First-principles data

With GGA-PBEsol, we obtain for CaPtAs2O8 (space group C2/m) (remark: doubtful) a harmonic mean of the directional hole effective masses of 2.484 m_e. With GGA-PBEsol, we obtain for MgWPd6 (space group P4/mmm) (remark: without LO-TO splitting) a highest phonon wavenumber at q = 0 (without LO–TO splitting) of 262 cm^-1. With mBJ, we obtain for TaLaCaSrO₆ (space group No. 8) a harmonic mean of the directional hole effective masses of 3.663 m_e. With PET-OMAD-S (machine-learned potential), we obtain for intermetallic LuIn₂Al (space group No. 123) a G_VRH of 29.89 GPa, a modulus of elasticity (Hill average) of 78.81 GPa, an elastic stiffness c11 of 98.49 GPa, an elastic stiffness c12 of 52.15 GPa, an elastic stiffness c13 of 62.23 GPa and an elastic stiffness c33 of 101.6 GPa.